Computed values

Q: What does MACE-MPA-0 (machine-learned potential) give for the HfZr2NbN4(11-20) surface (R3m) (6.4 Å thick film)?
A: The surface energy is 2.23 J/m².

Q: What does DFT (LDA) give for the TiNiAl6(0 1 0) surface (C2/m) (5.9 Å thick film) (remark: doubtful: it includes the strain energy of another functional's geometry)?
A: The surface energy is 1.66 J/m².

Task: estimate the DFT (r2SCAN) result for the Na4AgCl5(11-20) surface (R-3m) (7.9 Å thick film) (remark: doubtful: it includes the strain energy of another functional's geometry).
Answer: surface energy 0.38 J/m²

Q: What does DFT-PBEsol give for the (110) surface of YPtGa4 (Cmcm) (8.1 Å film)?
A: The surface energy is 1.31 J/m².

Q: What does hybrid DFT (HSE06) give for the LiRuO3(0 0 1) surface (Pnma) (7.5 Å thick film) (remark: doubtful: it includes the strain energy of another functional's geometry)?
A: The surface energy is 0.43 J/m².

Q: What does HISS+SOC give for the ordered MgS0.5Te0.5(11-20) surface (R3m) (10.6 Å thick film) (remark: doubtful: it includes the strain energy of another functional's geometry)?
A: The surface energy is 0.36 J/m².

Q: What does WC give for the (110) surface of Mg2CuAl (P4mm) (8.5 Å film) (remark: doubtful: it includes the strain energy of another functional's geometry)?
A: The surface energy is 0.89 J/m².

Task: estimate the DFT-PBEsol result for the TiVN(11-20) surface (P3m1) (7.2 Å thick film).
Answer: surface energy 3.04 J/m²